(100) silicon with a 2×1 dimer reconstruction and every dimer atom singly Cl-terminated, etch step (*Si)2(*SiCl)SiCl + HCl(g) → (*Si)2SiCl2 + *SiHCl (HCl breaking the Si-Si dimer bond; doped with P; P in place of a subsurface Si, two bonds from the site), periodic slab with a lateral area of 1.18 nm² / rev-vdW-DF2//r2SCAN+rVV10 (remark: not checked against measurements; a state is metallic, and so sensitive to the k-mesh) / adsorption energy before reaction (negative if bound) -0.14 eV
α-cristobalite SiO2(101) with 4.9 Q3 silanols (single Si-OH) per nm², reaction O-H* + Hf(NEt2)4 → O-Hf(NEt2)3* + HNEt2 (first ligand exchange), 1.63 nm² slab cell / RPBE//r2SCAN+rVV10 (remark: not checked against measurements) / adsorption energy before reaction (negative if bound) 0.64 eV / reaction energy (from the separated reactants to the separated products, at the best site found) -0.65 eV / reaction energy (from the separated reactants to the adsorbed products, before desorption) 0.23 eV